DFT results

## β1-Cu3Al [Fm-3m]
SCAN results
electronic DOS in a window of about ±0.2 eV centered on the Fermi energy: 0.255 states/eV per atom
⟨vF⟩: 12.24 10⁵ m/s

## InAl2GaN3As [Pm]
r²SCAN+D3(BJ) results
electronic DOS in a window of about ±0.2 eV centered on the Fermi energy: 0.043 states/eV per atom

## Ti2Ir2Co2MgGa [P-4m2]
DFT-PBEsol results
electronic DOS in a window of about ±0.2 eV centered on the Fermi energy: 0.388 states/eV per atom
spin polarization near the Fermi level: 77.98 %
Voigt–Reuss–Hill shear modulus: 67.08 GPa
polycrystalline Young's modulus (Hill): 181.2 GPa
elastic modulus C11: 325.2 GPa
elastic modulus C12: 100.9 GPa

## L21 CrCo2Ge, -4.5% biaxial strain in (110), no Poisson relaxation
MVS results
electronic DOS in a window of about ±0.2 eV centered on the Fermi energy: 0.506 states/eV per atom
⟨vF⟩: 1.950 10⁵ m/s
spin polarization near the Fermi level: 92.23 %
highest spin moment of any atom: 2.227 Bohr magnetons